PTeAsSe₂ in Cm, monoclinic, sheet, N = 2 layers | HSE06@PBE (remark: doubtful) | electron affinity 4.2 eV
magnesium zinc oxide MgZnO₂ in R3m, rhombohedral, (11-20)-oriented surface, 4.9 Å thin film | GGA-PBEsol | electron affinity 3.4 eV